First-principles data

Within ωB97M-V/SMD//B3LYP-D4, the aqueous cleavage of the Si-Sb bond of SiH2(OH)-SbH2 (a cluster model of antimony-doped silicon) by water (helped by NH3) (3 further explicit waters, etchant at 1 mol/L, associative path) (remark: this method missed its lab check) is found to have a Gibbs free energy of activation ΔG‡ at 25 °C for the greatest climb from the reactants or any previously reached minimum of 54.7 kJ/mol, a log10(k_Eyring/s⁻¹) per bond at 25 °C with 1 mol/L etchant of 3.2 and a log_10 of the per-bond second-order Eyring rate constant (M⁻¹ s⁻¹) at 25 °C in the dilute limit of 3.2.
Within PBE0-D3(BJ)/SMD//B3LYP-D4, water attack on Si(OH)₃-OH with Si–O bond rupture under aqueous conditions (no further explicit waters, etchant at 1 mol/L, associative path) (remark: this method missed its lab check) is found to have a Gibbs free energy of activation ΔG‡ at 25 °C for the greatest climb from the reactants or any previously reached minimum of 135.9 kJ/mol and a log10 of the Eyring rate constant per bond (s⁻¹) in pure water at 25 °C of -11.0.